First-principles data

Compound & Symmetry & System & Theory & Result \\
\hline
Ag2InGaTe4 & I-4 & electrons & HSE06 + SOC & Seebeck coefficient S at T = 600 K and doping concentration 1e+18 cm⁻³ -285 μV/K; Seebeck coefficient S at T = 600 K and doping concentration 1e+19 cm⁻³ -120 μV/K; Seebeck coefficient S at T = 600 K and doping concentration 1e+20 cm⁻³ -54 μV/K \\
LaBiO3 & R3c & - & DFT-r2SCAN & maximum polar LO phonon wavenumber 548 cm^-1 \\